Computed values

We ran r2SCAN with half a core hole on an O atom (of a hydroxyl; neighbours Zn at 1.97 Å (which has 4 O), In at 2.12 Å (6 O); H at 0.971 Å; 0.97 Å from the defect) at interstitial H (charge +1; as a hydroxyl; nearest metals Zn at 2.4 Å, In at 2.7 Å, Zn at 2.9 Å, Ga at 3.0 Å and Zn at 3.0 Å) in amorphous InGaZnO4 generated with a cooling rate of 3 K/ps (1 eV broadening, energy scale calibrated to ZnO's measured peak) (remark: not checked against measurements; a learned potential made the glass; includes a lasting rearrangement of the glass) and found that its peak cross-section of the O K-edge absorption (1st of 3 peaks) is 1.36 Mb, its peak cross-section of the O K-edge absorption (2nd of 3 peaks) is 0.56 Mb and its peak cross-section of the O K-edge absorption (3rd of 3 peaks) is 0.53 Mb.